When AcSBr (space group P4/nmm) (-2.4% strain applied along the [001] axis) is calculated with r²SCANh, the calculated band gap is 4.21 eV.
When Ba2RuRhSn2 (space group P-4m2) (at the lattice parameters of Ba2RuRhGe2) is calculated with HSE06 (remark: doubtful: it relaxed to a cell whose proportions differ from the given one's by over 8%), the calculated band gap is 0.00 eV.